First-principles data

[DSH] ordered RbMg0.5Hg0.5F3 (space group Fm-3m, no. 225): calculated minimum direct band gap = 8.312 eV
[PBEsol] YAlGa (space group P-6m2, no. 187), on the lattice of YAlSi: DOS near E_F (about ±0.2 eV) = 0.512 states/eV per atom, mean Fermi speed = 5.374 10⁵ m/s, intraband plasma frequency ω_p (isotropic average) = 4.665 eV, intraband plasma frequency ω_p (E ∥ ab) = 4.904 eV, c-axis Drude plasma frequency = 4.147 eV, ρ × λ (directional average) = 13.78 10⁻¹⁶ Ω m²
[rMS-RPBEl] TaRh2Zn (space group Fm-3m, no. 225): average volume per atom = 15 Å³ per atom
[PET-OMat-S (machine-learned potential)] Ti4InGeN2 (space group P-6m2, no. 187): ΔE_f = -1.2 eV atom⁻¹
[SevenNet-0 (machine-learned potential)] Ba3SnTi2O9 (space group P-3m1, no. 164): min. optical phonon freq. at Γ (imag. as negative) = -106.5 cm^-1
[r²SCAN] Pt2B (space group P4/mmm, no. 123): DOS near E_F (about ±0.4 eV) = 0.267 states/eV per atom, maximum zone-centre vibrational frequency of the computational cell = 278.3 cm^-1
[LDA] B5N4P (space group Imm2, no. 44): calculated minimum direct band gap = 0.420 eV
[mBEEF] Hf3ZrN2 (space group Amm2), on the lattice of ZrTi3N2: DOS near E_F (about ±0.2 eV) = 0.436 states/eV per atom
[HSE06] YRhPtAu (space group Pmmm, no. 47): min. optical phonon freq. at Γ (imag. as negative) = 96.34 cm^-1
[LDA] MgCuZn2 (space group P63/mmc, no. 194): DOS near E_F (about ±0.2 eV) = 0.232 states/eV per atom
[PBEsol+U] Ga3VO7 (space group R3m, no. 160): ⟨ε_∞⟩ = 4.129, direction-averaged n(0) = 2.032, optical anisotropy Δn (n_e − n_o) = -0.010
[HSE06] NaInTe2 (space group P-4m2): calculated band gap = 1.4 eV
[r²SCAN] ordered SnS0.25Te0.75 (space group R-3m, no. 166), +2% uniaxial strain along [11-20], other dimensions held: average nearest-neighbor distance = 3.079 Å, shortest S nearest-neighbour distance = 2.933 Å, maximum first-shell bond length around sulfur = 3.005 Å
[r²SCAN] CoNi2Al3 (space group P-3m1, no. 164): average volume per atom = 12 Å³ per atom
[r²SCAN] HfRu3N4 (space group Pm-3m, no. 221): average volume per atom = 10 Å³ per atom
[PBEsol] ordered Zn0.5Hg0.5TiO3 (space group R3, no. 146): hole eff. mass (directional harmonic avg.) = 1.433 m_e, Voigt–Reuss–Hill shear modulus = 35.37 GPa, Young's modulus (Voigt–Reuss–Hill average) = 99.01 GPa, maximum zone-centre vibrational frequency of the computational cell = 673.7 cm^-1, Voigt-Reuss-Hill Poisson ratio ν_VRH = 0.400, polycrystalline longitudinal sound velocity = 5.558 km/s